Formula, Theory, Result
L12 Ir3Sc, r²SCAN, ħω_p 6.4 eV; rms Fermi velocity √⟨v_F²⟩ 0.45 ×10⁶ m/s; sum of the spin-up and spin-down DOS at the Fermi energy 1.19 per eV per atom; electron–phonon coupling constant λ 0.87; electron-phonon coupling parameter for transport 0.89; energy below which phonons contribute 50% of the transport coupling constant λ_tr 14 meV
testibiopalladite (PdSbTe), r²SCAN, ħω_p 3.7 eV; rms Fermi velocity √⟨v_F²⟩ 0.54 ×10⁶ m/s; logarithmic moment ω_ln of the Eliashberg function 12 meV; α²F(ω)/ω-weighted RMS phonon energy 13 meV; λ⟨(ħω)²⟩ 61 meV²; phonon energy at which the cumulative electron-phonon coupling λ(ω) reaches half its total 11 meV